[r2SCAN+SOC] Pd3Pt4 (Immm): electronic DOS in a window of about ±0.4 eV centered on the Fermi energy = 1.450 states/eV per atom
[DFT (r2SCAN)] ZnCd7S8 (Amm2), In_Cd center (site 2 of 5), sublattice concentration 1/14: lattice parameter along the a axis = 4.119 Å, unit cell dimension b = 8.261 Å, cell length c = 23.37 Å, average distance from the dopant site to its 4 nearest neighbors = 2.555 Å, change in average atomic volume = 1.113 %
[GAM] (10-11) PdPt2Ge4 surface (R-3m), d_slab = 10.2 Å: computed VBM–CBM gap = 0.00 eV
[DFT (r2SCAN)] L12 Pt3Ti (Pm-3m), Al_Pt center, sublattice concentration 1/24: electronic DOS in a window of about ±0.4 eV centered on the Fermi energy = 0.843 states/eV per atom